Calculated properties

Within transition-state theory on rev-vdW-DF2//r2SCAN+rVV10, the reaction SiHCl* → Si* + HCl(g) (elimination from an adsorbed fragment; the group's Cl leaves with one of its own H atoms) bridging the two atoms of one dimer (Ge and Ge) on 2×1-reconstructed Si(001) with a single atomic layer of Ge at the surface, otherwise H-saturated (lateral cell area of 2.36 nm²) (remark: not checked against measurements) is found to have a log10 of the rate constant of crossing the barrier in s⁻¹ (400 °C) of -3.5, a log10 of the rate constant of crossing the barrier in s⁻¹ (600 °C) of 0.5, a log10 of the rate constant of crossing the barrier in s⁻¹ (800 °C) of 3.0 and a log10 of the rate constant of crossing the barrier in s⁻¹ (1000 °C) of 4.7.
Within r2SCAN, an O vacancy holding one H (charge 0; as H on metal; the missing O was bonded to 3 Ga; nearest metals Ga at 1.7 Å, Ga at 1.8 Å, Ga at 2.4 Å, Ga at 3.0 Å and Ga at 3.2 Å) in Ga2O3 (amorphous) (remark: not checked against measurements; a learned potential made the glass; this form is never the stable one in HSE06) is found to have a standard deviation of the whole ESR pattern from In, Ga and H hyperfine splittings of 64.6 mT, a standard deviation of the whole ESR pattern from In, Ga and H hyperfine splittings (without the nucleus that adds most) of 44.4 mT and a participation ratio of the spin (as a share of a cell of about 180 atoms) of 0.039.
Within optB88-vdW//rev-vdW-DF2, the reaction Ru(acac)(CO)2* → Ru(CO)2* + acac* on Al-terminated RuAl(100) (acac: acetylacetonate) (remark: this method puts whole depositions too far uphill) is found to have a reaction energy (each species adsorbed separately) of -0.24 eV.
Within r2SCAN, the Al-for-Mo substitution in a metal-insulator-metal structure (Mo(110) electrodes, amorphous Al2O3, 6.2 excess O per nm²) (1.0 Å from the outermost electrode layer at interface 1, site with 6 Mo + 3 O nearest neighbours, areal density 8.9×10¹³ cm⁻²) (remark: one site in one model; only its sign was checked against measurements) is found to have a shift of the electron barrier (positive if the effective work function rises) of -0.05 eV.
Within r2SCAN, an O atom (bonded to 4 In; 2.82 Å from the defect) at interstitial H (charge -1; as H on metal; nearest metals In at 1.8 Å, Ga at 2.3 Å, Ga at 2.9 Å, In at 3.0 Å and Ga at 3.2 Å) in amorphous In-Ga-O with In:Ga = 1:1 (remark: not checked against measurements; a learned potential made the glass; usually not the lowest form at this charge; without the cell's charged background, about 0.2 eV higher per unit of positive charge; with the core hole its sign may differ) is found to have an initial-state O 1s binding-energy shift (relative to its element's mean in the defect-free film) of -0.22 eV and an initial-state O 1s binding-energy shift (relative to the same atom without the defect) of -0.36 eV.
Within r2SCAN+rVV10, EtCOOH adsorbed on bare Ru(0001) (undissociated, 0.99 molecules/nm²) is found to have a deformation energy of the surface of 0.05 eV, a deformation energy of the adsorbate of 0.13 eV, an interaction energy of the deformed adsorbate and surface of -1.35 eV and a nonlocal dispersion term of the adsorption energy of -0.36 eV.
gaseous V(SH)2 (name: bis(sulfanyl)vanadium) was studied in binary-encounter-Bethe (BEB) theory on Hartree-Fock orbitals with an ωB97M-V threshold (remark: not checked against measurements; its ionization threshold is unsure; Hartree-Fock's electronic state may differ from DFT's), where its total electron-impact ionization cross section at 70 eV equals 11.8 Å², its total electron-impact ionization cross section at 100 eV equals 11.1 Å², its total electron-impact ionization cross section at 200 eV equals 8.51 Å², its total electron-impact ionization cross section at 500 eV equals 4.90 Å² and its total electron-impact ionization cross section at 1000 eV equals 2.96 Å².
a free-standing (011) film of 8 cation layers cut from polar orthorhombic (Pca21) ZrO2 (polar axis c, with 1 × (3 O replaced by 2 N) on each face per 38 Å² cell) was studied in one-shot HSE06 on r2SCAN+rVV10 orbitals and geometries (remark: not checked against measurements), where its energy of the crystal that it was cut from relative to the bulk monoclinic (P21/c) phase equals 62.4 meV per cation.
Within r2SCAN+rVV10 with PBEsol's Born charges and ε∞, Ruddlesden-Popper Sr5Ti4O13 (stress-free, space group Ccce, the ideal Ruddlesden-Popper cell's axes a ≤ b, single domain at 0 K and fixed strain) (remark: this method missed its lab check; functionals disagree on whether it's polar; the soft mode is very sensitive to the pseudopotentials) is found to have a permittivity between fields of ±1 MV/cm (along b) of 167, a polarization induced by 1 MV/cm (along b) of 14.71 μC/cm² and an energy density stored at 1 MV/cm (along b) of 5.14 J/cm³.
Within HSE06-D3//r2SCAN+rVV10, atomic Cl adsorbed on diamond(111), with one H on each top C atom (adsorbate surface density 1.14 × 10¹⁸ m⁻²) (remark: not checked against measurements; the program warned about an electronic state; the gap nearly closes, so it's sensitive to the cell and method) is found to have an adsorption energy (negative if bound) of -0.79 eV and an adsorption energy (against half a free Cl2 molecule) of 0.52 eV.
EtCp adsorbed on Mo(110) was studied in RPBE//rev-vdW-DF2 (remark: the same calculation in rev-vdW-DF2 missed its lab check), where its formation energy (against CH4(g) and H2(g)) equals 6.90 eV.
Within PBEsol ΔSCF on r2SCAN+rVV10 geometries, a Hf atom (in C12H30HfN3; bonded to 3 N and C, and to 2 O of the surface) of the adsorbed product of the step O-H* + Hf(NEt2)4 → O-Hf(NEt2)3* + HNEt2 on hydroxylated (-111) face of monoclinic-phase HfO2 bearing 2.3 terminal and 2.3 bridging OH groups per square nanometer (adsorbed at a surface density of 0.76 × 10¹⁴ per cm²) (remark: its lab check passed, but had no case like this; the product may have lower forms; less sure for a transition metal in a compound) is found to have a core-level Hf 4f7/2 binding-energy shift (relative to the substrate's own line) of -0.63 eV.
H⁺ release by C2H6NO2⁺ in water to form its conjugate base C2H5NO2 (ligand, in any protonation state: acetohydroxamate) was studied in ωB97M-V/SMD//B3LYP-D4 with 12 explicit outer waters plus a DLPNO-CCSD(T) correction found without them (remark: the method's mean absolute error on like measurements is 1.0 log units), where its pKa at 25 °C equals -0.1.
Within CCSD(T)//PBE0-D3(BJ), the gas-phase reaction In(Me-amd) → In + Me-amd (Me-amd: N,N'-dimethylacetamidinato) (remark: not checked against measurements; spin-orbit coupling is treated only roughly; the program warned about an electronic state) is found to have a bond dissociation enthalpy at 298 K of 333.4 kJ/mol.
the gas-phase dissociation SnMe(vinyl)⁻ → Sn(vinyl) + CH3⁻ was studied in ωB97M-V//ωB97X-D3(BJ) (remark: not checked against measurements), where its dissociation energy at 0 K equals 3.20 eV.
a δ-Ni2Si(100) slab with one atom of its terminating Ni plane replaced by Hf (lattice parameters b < a < c) was studied in BEEF-vdW on rescaled rev-vdW-DF2 geometries (remark: the same calculation in rev-vdW-DF2 missed its lab check on pure metals; the clean slab may be magnetic), where its substitution energy (Hf taken from solid Hf, Ni returned to ferromagnetic solid Ni) equals 0.30 eV.